Calculated properties

We ran DFT-r2SCAN on ZrCo2Sn [Fm-3m] (on the lattice of TiCo2Sn) and found that its θ_D from elastic constants is 478.7 K. We ran SevenNet-l3i5 (machine-learned potential) on AlIn5P6 [Cm] and found that its θ_D from elastic constants is 336.6 K. We ran rev-vdW-DF2 on rock-salt GeS [Fm-3m] and found that its θ_D from elastic constants is 411.7 K. When VNbC2 [P-6m2] is calculated with DFT-PBEsol, the θ_D from elastic constants is 708.4 K. We ran rev-vdW-DF2 on GaAlAsSb [Pmm2] and found that its θ_D from elastic constants is 297.3 K. We ran PET-MAD-S 1.6 (machine-learned potential) on InGaAl2Sb4 [#8] and found that its θ_D from elastic constants is 239.1 K. When AlGa2N3 [#156] is calculated with DFT-PBEsol, the θ_D from elastic constants is 682.8 K. When ordered Sn0.25Si0.75C [#25] is calculated with PET-MAD-S 1.6 (machine-learned potential), the θ_D from elastic constants is 844.8 K.